Computed values

r2SCAN+D3(BJ) run on tetragonal TiSi4C5 (I-4), neutral Ti vacancy (VTi), periodic cell with 40 atoms (remark: doubtful) finished: calculated widest gap near the Fermi level = 0.824 eV